The initial uptake of WF6 after the inhibitor aniline (100 Pa; a full layer wherever it stays) on TiN(100) (bare) versus OH-terminated a-SiO$_2$ at 4.1 per nm² (at 10 Pa precursor) was studied in transition-state theory on rev-vdW-DF2//r2SCAN+rVV10 (no better than guessing on published processes) (remark: this method missed its lab check on sticking probabilities; first steps on ideal surfaces, not a film's selectivity; one patch of a glass that a learned potential made; the slab has a lower form; this approach missed its lab check on selectivity; uptake on TiN(100) is rough), where its log10 of the uptake rate ratio, TiN(100) versus SiO$_2$, 250 °C equals -8.9, its log10 of the uptake rate ratio, TiN(100) versus SiO$_2$, 400 °C equals -6.6 and its log10 of the uptake rate ratio, TiN(100) versus SiO$_2$, 550 °C equals -5.1.